First-principles data

Crystal  Space group  System  Theory  Remark  Result
PtGeSe  Pca21  -  AMSET (on r2SCAN's bands)  -  electron mobility μn in the solar cell 869.9 cm² V⁻¹ s⁻¹; μh in the photovoltaic cell 349.2 cm² V⁻¹ s⁻¹
double perovskite Cs2AgInF6  Fm-3m  -  AMSET (on r2SCAN's bands)  -  electron mobility μn in the solar cell 13.4 cm² V⁻¹ s⁻¹; μh in the photovoltaic cell 0.7 cm² V⁻¹ s⁻¹
YSb3Te6  P21/m  -  AMSET (on r2SCAN's bands)  -  electron mobility μn in the solar cell 48.4 cm² V⁻¹ s⁻¹; μh in the photovoltaic cell 30.3 cm² V⁻¹ s⁻¹
calcium lead tin telluride Ca2PbSnTe4  R-3m  light: sun, lifetime: 1, gap: HSE06, bands: semilocal  AMSET (on r2SCAN's bands)  -  electron mobility μn in the solar cell 34.3 cm² V⁻¹ s⁻¹; μh in the photovoltaic cell 54.7 cm² V⁻¹ s⁻¹
potassium tin arsenide KSn3As3  Pnma  -  AMSET (on r2SCAN's bands)  -  electron mobility μn in the solar cell 177.0 cm² V⁻¹ s⁻¹; μh in the photovoltaic cell 82.7 cm² V⁻¹ s⁻¹
stannite Cu2ZnSiTe4  -  -  AMSET (on r2SCAN's bands)  -  electron mobility μn in the solar cell 597.1 cm² V⁻¹ s⁻¹; μh in the photovoltaic cell 290.7 cm² V⁻¹ s⁻¹
copper zinc indium selenide CuZn2InSe4  I-42m  light: 638, lifetime: 1, gap: HSE06, bands: semilocal, hole mobility: 5.7  AMSET (on r2SCAN's bands)  with an input set by hand  electron mobility μn in the solar cell 983.6 cm² V⁻¹ s⁻¹
MgSiAsP  I212121  -  AMSET (on r2SCAN's bands)  -  electron mobility μn in the solar cell 403.7 cm² V⁻¹ s⁻¹; μh in the photovoltaic cell 257.9 cm² V⁻¹ s⁻¹
silver sulfide Ag2S3  Fdd2  -  AMSET (on r2SCAN's bands)  relaxed again to a c axis 9% shorter than its try's  electron mobility μn in the solar cell 22.3 cm² V⁻¹ s⁻¹; μh in the photovoltaic cell 18.0 cm² V⁻¹ s⁻¹
SrZnAsF  P4/nmm  -  AMSET (on r2SCAN's bands)  -  electron mobility μn in the solar cell 93.6 cm² V⁻¹ s⁻¹; μh in the photovoltaic cell 24.5 cm² V⁻¹ s⁻¹
rhombohedral NaNbO3  R3c  -  AMSET (on r2SCAN's bands)  -  electron mobility μn in the solar cell 10.7 cm² V⁻¹ s⁻¹; μh in the photovoltaic cell 2.4 cm² V⁻¹ s⁻¹
silver zinc gallium sulfide AgZn2GaS4  I-42m  -  AMSET (on r2SCAN's bands)  -  electron mobility μn in the solar cell 315.2 cm² V⁻¹ s⁻¹; μh in the photovoltaic cell 19.8 cm² V⁻¹ s⁻¹